formula; symmetry; functional; remark; result
Y2Ag3Cd3; R3m, #160; r2SCAN+rVV10; -; net spin moment 0.00 μB per atom
Yb3Al5O12; Ia-3d; HSE06+D3; the magnetic order is undecided; net spin moment 0.00 μB per atom
Tc3Pd(0001) surface; P6_3/mmc, #194; r2SCAN meta-GGA; -; surface energy γ 2.48 J m⁻²
Ba15PbO4F24(2 0 -3) surface; Cm, #8; r2SCAN meta-GGA; -; surface energy γ 0.38 J m⁻²
Rb2LiAsO4; Cmc2_1, #36; r2SCAN meta-GGA; -; compression modulus 39 GPa
NaGaTe2; I-42d; r2SCAN meta-GGA; -; cell volume per atom 34.0 A^3/atom
Ti3NbGe2C2(10-10) surface; P3m1, #156; the study of adsorption in HSE06 (starting from r2SCAN's structures); on one of two sides that nearly tie; ΔE_Cl* (HSE06) -1.713 eV
La2BiN; P4/nmm; r2SCAN+rVV10; -; calculated E_gap 0.00 eV